compound  space group  system  method  result
monoclinic Pd₂AsTe(010) surface  P2₁/c, No. 14  9.7 Å thin film  hybrid DFT (HSE06)  calculated bandgap energy 0.00 eV
tetragonal Zn₃La₂Ba  P4/mmm, No. 123  v_Zn⁰ (14-fold site), cell size N_atoms = 24  HISS  mean density of states in a window of roughly ±0.4 eV centred on EF 0.783 states/eV per atom
tetragonal Al₃NiRu₂  P4/mmm, No. 123  -  DFT-PBEsol  volume 12.8 Å³ per atom
tetragonal AgPd₄Ca₂Sb₃  P4̄m2, No. 115  Pd_Sb⁰ (4-fold site), cell size N_atoms = 30  DFT-PBEsol  mean density of states in a window of roughly ±0.4 eV centred on EF 0.480 states/eV per atom